First-principles data

compound	case	functional	remark	result
hydroxylated α-Al2O3(0001) termination with 15.3 μ-OH/nm²	Al atom (in C3H9Al, which has no bond to the surface; bonded to 3 C) of the adsorbed product of the step O-SiMe3* + Al2Me6 → O-Al2Me5* + SiMe4 (earlier: SiMe3(NMe2) binds at O-H and loses NMe2 as HNMe2), coverage 0.73 × 10¹⁴ cm⁻²	r2SCAN ΔSCF on r2SCAN+rVV10 geometries	its lab check passed, but had no case like this; its calibration, in a metal, may not carry over; the product may have lower forms	Al 2p3/2 core-level binding energy (CLBE, from the surface's pre-adsorption vacuum level, aligned to one measured peak) 77.24 eV
clean (110)-oriented RuAl surface	surface Al atom (bonded to 6 Ru and 3 Al, and to S of the adsorbate; 0.2 Å below the adsorbate-free surface's top heavy atom) beside intact adsorbed thiophene, coverage 1.00 × 10¹⁴ cm⁻²	PBEsol ΔSCF on r2SCAN+rVV10 geometries	its lab check passed, but had no case like this; its calibration, in a metal, may not carry over; at best metastable, as a reacted form is lower	Al 2p3/2 core-electron binding energy (CEBE) from E_F on a scale anchored to one measured line 72.25 eV
O-covered Ir(111) (0.25 ML, fcc sites, 2×2)	Al atom (in C4H10AlO; bonded to O and C, and to O and Ir of the surface) of reacted AlMe2(OiPr) (split into C4H10AlO (on Ir and O) and CH3 (on O)), coverage 0.98 × 10¹⁴ cm⁻²	PBEsol ΔSCF on r2SCAN+rVV10 geometries	its lab check passed, but had no case like this; its calibration, in a metal, may not carry over; other products may be lower	Al 2p3/2 core-electron binding energy (CEBE) from E_F on a scale anchored to one measured line 72.45 eV
low-cristobalite SiO2 (101) facet terminated by single silanols at 4.9/nm²	Al atom (in C3H9AlNO; bonded to O and N, and to 2 O of the surface) of the adsorbed product of the step O-AlMe(OiPr)* + NH3 → O-Al(NH2)(OiPr)* + CH4 (earlier: AlMe2(OiPr) monomer binds at O-H and loses Me as CH4), coverage 0.61 × 10¹⁴ cm⁻²	PBEsol ΔSCF on r2SCAN+rVV10 geometries	its lab check passed, but had no case like this; its calibration, in a metal, may not carry over; the product may have lower forms	Al 2p3/2 core-level binding energy (CLBE, from the surface's pre-adsorption vacuum level, aligned to one measured peak) 79.78 eV
bare Al(111)	surface Al atom (bonded to 9 Al, and to Hf of the adsorbate; level with the adsorbate-free surface's top heavy atom; one of 3 alike) beside the adsorbed product of the step HfCl4 → HfCl3* + Cl*, coverage 0.91 per nm²	RPBE ΔSCF on r2SCAN+rVV10 geometries	its lab check passed, but had no case like this; the product may have lower forms	Al 2p3/2 core-electron binding energy (CEBE) from E_F on a scale anchored to one measured line 72.48 eV; Al 2p3/2 binding energy shift relative to the substrate peak -0.16 eV
AlN(10-10), with one NH2 on each top Al and one H on each top N	Al atom (in C2H7AlN; bonded to N and C, and to 2 N of the surface) of the adsorbed product of the step N-AlEt2* + NH3 → N-AlEt(NH2)* + C2H6 (earlier: AlEt3 monomer binds at N-H and loses Et as C2H6), coverage 1.08 per nm²	r2SCAN ΔSCF on r2SCAN+rVV10 geometries	its lab check passed, but had no case like this; its calibration, in a metal, may not carry over; the product may have lower forms	Al 2p3/2 core-level binding energy (CLBE, from the surface's pre-adsorption vacuum level, aligned to one measured peak) 77.24 eV
Mo(110)-(2×1) with 0.5 ML of O in threefold hollow sites	Al atom (in C4H10AlO; bonded to O and C, and to 2 O of the surface) of reacted AlMe2(OiPr) (split into C4H10AlO (on Mo and O) and CH3 (on Mo)), coverage 0.89 × 10¹⁴ cm⁻²	r2SCAN ΔSCF on r2SCAN+rVV10 geometries	its lab check passed, but had no case like this; its calibration, in a metal, may not carry over; other products may be lower	Al 2p3/2 core-electron binding energy (CEBE) from E_F on a scale anchored to one measured line 74.10 eV
clean (110)-oriented NiAl surface	surface Al atom (bonded to 6 Ni and 4 Al, and to C of the adsorbate; level with the adsorbate-free surface's top heavy atom) beside reacted ZnMe2 (split into CH3Zn (on Al and Ni) and CH3 (on Al and Ni)), coverage 1.08 × 10¹⁴ cm⁻²	r2SCAN ΔSCF on r2SCAN+rVV10 geometries	its lab check passed, but had no case like this; its calibration, in a metal, may not carry over; other products may be lower	Al 2p3/2 core-electron binding energy (CEBE) from E_F on a scale anchored to one measured line 72.72 eV
gaseous trimethoxoaluminium (Al(OMe)3)	Al atom (bonded to 3 O), single molecule in vacuum	RPBE ΔSCF on r2SCAN+rVV10 geometries	its lab check passed, but lacked some of these elements; its calibration, in a metal, may not carry over	E_B(Al 2p3/2) (E_vac = 0, calibrated to one experimental line) 80.12 eV
amorphous InGaZnO4 bearing 6.9 OH groups per square nanometer	Al atom (bonded to 3 Cl, and to O of the surface) of intact adsorbed AlCl3, coverage 0.86 × 10¹⁴ cm⁻²	PBEsol ΔSCF on r2SCAN+rVV10 geometries	its lab check passed, but had no case like this; one small patch, and a learned potential made the glass; the surface is metastable, as it has a lower form; its calibration, in a metal, may not carry over; a bond of the surface opens	Al 2p3/2 core-level binding energy (CLBE, from the surface's pre-adsorption vacuum level, aligned to one measured peak) 79.23 eV
bare C54-TiSi2(001)	Al atom (in C2H6AlCl; bonded to 2 C and Cl, and to 2 Si and 2 Ti of the surface) of reacted AlMe2Cl (inserted into a surface bond), coverage 0.64 per nm²	r2SCAN ΔSCF on r2SCAN+rVV10 geometries	its lab check passed, but had no case like this; the thin slab distorts; the surface is metastable, as it has a lower form; its calibration, in a metal, may not carry over; other products may be lower	Al 2p3/2 core-electron binding energy (CEBE) from E_F on a scale anchored to one measured line 73.72 eV
Si(100)-(2×1), with one H on each dimer atom	Al atom (in C4H10AlO; bonded to O and C, and to Si of the surface) of the adsorbed product of the step Si-H* + AlMe2(OiPr) → Si-AlMe(OiPr)* + CH4, coverage 0.85 per nm²	r2SCAN ΔSCF on r2SCAN+rVV10 geometries	its lab check passed, but had no case like this; its calibration, in a metal, may not carry over; the product may have lower forms	Al 2p3/2 core-level binding energy (CLBE, from the surface's pre-adsorption vacuum level, aligned to one measured peak) 78.16 eV
bare Co(0001) slab	Al atom (in CH3Al; bonded to C, and to 3 Co of the surface) of reacted AlMe3 (split into CH3Al (on Co) and 2 × CH3 (on Co)), coverage 1.19 × 10¹⁴ cm⁻²	r2SCAN ΔSCF on r2SCAN+rVV10 geometries	its lab check passed, but had no case like this; its calibration, in a metal, may not carry over; other products may be lower	Al 2p3/2 core-electron binding energy (CEBE) from E_F on a scale anchored to one measured line 72.51 eV
β-Si3N4(0001) slab terminated by 6.0 NH2 and 6.0 NH per square nanometer of surface	Al atom (in CH5AlN; bonded to N and C, and to 3 N of the surface) of the adsorbed product of the step N-AlMe2* + NH3 → N-AlMe(NH2)* + CH4 (earlier: AlMe3 monomer binds at N-H and loses Me as CH4), coverage 0.67 × 10¹⁴ cm⁻²	r2SCAN ΔSCF on r2SCAN+rVV10 geometries	its lab check passed, but had no case like this; its calibration, in a metal, may not carry over; the product may have lower forms	Al 2p3/2 core-level binding energy (CLBE, from the surface's pre-adsorption vacuum level, aligned to one measured peak) 77.05 eV
amorphous Ta2O5 bearing 4.7 OH groups per square nanometer	Al atom (in C2H6Al; bonded to 2 C, and to 2 O of the surface) of the adsorbed product of the step O-H* + AlMe3 → O-AlMe2* + CH4, coverage 0.79 × 10¹⁴ cm⁻²	r2SCAN ΔSCF on r2SCAN+rVV10 geometries	its lab check passed, but had no case like this; one small patch, and a learned potential made the glass; the surface is metastable, as it has a lower form; its calibration, in a metal, may not carry over; the product may have lower forms	Al 2p3/2 core-level binding energy (CLBE, from the surface's pre-adsorption vacuum level, aligned to one measured peak) 77.18 eV